| formula | space group | system | experiment | theory | remark | result |
|---|---|---|---|---|---|---|
| LiInO₂ (lithium indium oxide) | I4₁/amd, no. 141 | point defect Ni_Li, +1.2% equibiaxial strain parallel to (001), Ni doping level 25% | - | PBEsol | - | unit-cell parameter a 4.391 Å; lattice parameter c 9.368 Å; doped-site bond distance d_avg, averaged over the 6 nearest neighbours 2.284 Å; relative change in volume per atom 3.460 % |
| epsilon-Ag₃Sn | Pmmn, no. 59 | - | - | AM05 | - | average DOS within approximately ±0.2 eV of the Fermi level 0.249 states/eV per atom |
| Hg2ZnSSe2 | Cm | - | - | SevenNet-l3i5 (machine-learned potential) | - | volume per atom 27 Å³ per atom |
| BaLa2ZrO6 | P21/c | (001) surface, 12.0 Å film | - | PBEsol | - | surface energy per unit area 0.6 J/m² |
| cubic indium phosphide | F-43m, no. 216 | (110) face, 12.5 Å thick film | electron affinity 4.38 eV (single crystal, (110) face, photoelectric threshold minus gap) | HSE06@PBE | - | E_vac − E_CBM 3.8 eV |
| ordered Zr₀.₅Hf₀.₅O₂ | P2/c, no. 13 | (001) face, 5.3 Å thick film | - | RPBE | doubtful: it includes the strain energy of another functional's geometry | surface energy per unit area 1.0 J/m² |
| fcc copper | - | neutral point defect V_Cu, 27-atom supercell, referenced to the pure elements | Cu (Fm-3m): vacancy formation energy 1.28 eV (best value from quenching and positron annihilation) | PBEsol | - | formation enthalpy 1.1 eV |
| Sn₂Si₃C₄Ge | Cm, no. 8 | neutral point defect C_Si (next to 4 C), 30-atom supercell, referenced to the pure elements | - | WC | doubtful: it includes the strain energy of another functional's geometry | formation enthalpy 4.9 eV |
| rutile VO2 | P42/mnm | (100) surface, 9.1 Å film | VO2 (P21/c): work function 4.81 eV | PBEsol | - | WF 5.7 eV |
| Sc₃Al | - | slab cut parallel to the (111) plane, thickness ≈ 10 Å, Zr substituted for the outermost Sc | - | PBEsol | - | WF 4.1 eV |
| PtAl | - | slab cut parallel to the (110) plane, ~13 Å thick | - | PBEsol | - | unit-cell parameter a 3.057 Å; lattice parameter b 4.324 Å; nearest-neighbor distance averaged over all atoms 2.604 Å; geometric thickness (center to center of the outermost atoms) 10.96 Å |
| WMo3Se6Te2 | P3m1 | Br substituting for Te (site 1 of 2), 1 in 6 | - | PBE+D3(BJ) | - | calculated electronic gap between occupied and empty levels 0.000 eV |
| Pd2GeSi | Pmn21 | (100) surface, 7.0 Å film | - | PBEsol | - | WF 4.6 eV |
| BaAsBr | Cc, no. 9 | (010) face, 9.8 Å thick film | - | PBEsol | doubtful: the cells may differ in a second way, such as a distortion that only some of them made, so their differences needn't come from the stated change | nearest-neighbor distance averaged over all atoms 2.843 Å; distance between the top and bottom atomic planes of the slab 9.288 Å; minimum distance between any two atoms 2.278 Å |
| PdNi | C2/m, no. 12 | - | - | PBE | - | minimum distance between any two atoms 2.494 Å |
| HgZnSeTe | P3m1, no. 156 | (11-20) face, 12.9 Å thick film | - | HSE03 | - | calculated Eg 1.3 eV |
| Zn3CdS3Se | Amm2 | - | - | PBE | - | effective mass of electrons 0.13 m0 |
| TiTaC₂ | R-3m, no. 166 | (11-20) face, 7.7 Å thick film | - | PBEsol | - | average DOS within approximately ±0.2 eV of the Fermi level 0.346 states/eV per atom |
| TaC (tantalum carbide) | F-43m, no. 216 | (110) face, 5.1 Å thick film | - | r2SCAN+SOC | - | average DOS within approximately ±0.2 eV of the Fermi level 0.302 states/eV per atom |
| TaNb₂N₃ | P-6m2, no. 187 | neutral point defect V_Ta, simulation box of 24 atoms | - | PBEsol | - | average DOS within approximately ±0.4 eV of the Fermi level 0.277 states/eV per atom |
| Zn3S2Se | I-4m2 | neutral S interstitial, under -1.5% of biaxial strain in the (001) plane, 30-atom cell | - | HSE06@PBE | - | calculated max. energy gap near EF 2.909 eV; calculated electronic gap between occupied and empty levels 2.909 eV |
| RuRh | R-3m | - | - | PW91 | doubtful: it includes the strain energy of another functional's geometry | formation energy 0.1 eV atom⁻¹ |
| CaC2-type lanthanum dicarbide | - | point defect Y_La, on 1 of 8 sublattice sites | - | PET-MAD-S 1.6 (machine-learned potential) | - | energy of substitution 0.2 eV |
| rutile titanium dioxide | P4₂/mnm, no. 136 | neutral point defect V_O, O-rich environment, 24 atoms per supercell | - | PBEsol | - | formation enthalpy 4.9 eV |
| Ga3AlP4 | Pmm2 | neutral Ga interstitial, 32-atom cell | - | PBEsol | - | largest displacement of a host atom 0.266 Å |
| HfSnGeSi3N8 | Pm | - | - | GLLB-SC | - | effective mass of electrons 0.40 m0 |
| Hf₄TaC₅ | I4/m, no. 87 | neutral point defect V_C (next to 5 Hf and 1 Ta), 30-atom supercell, referenced to the pure elements | - | r2SCAN | - | formation enthalpy 1.6 eV |
| ScAlN2 | P4/mmm | (110) surface, 6.4 Å film | - | PBEsol | - | E_vac − E_CBM 2.3 eV |
| delafossite CuInO2 | R-3m | (10-10) surface, 5.7 Å film | - | PET-OMat-S+D3(BJ) (machine-learned potential) | - | surface energy per unit area 1.5 J/m² |
| BN (boron nitride) | - | 2D slab | - | r2SCAN+rVV10 | - | E_vac − E_CBM 0.9 eV |
| CrSiTe₃ (chromium silicon telluride) | - | 2D slab | - | PBE | - | E_vac − E_CBM 4.4 eV |
| NdRh₂Si₂ | I4/mmm, no. 139 | (100) face, 8.0 Å thick film | - | PBE | - | WF 3.8 eV |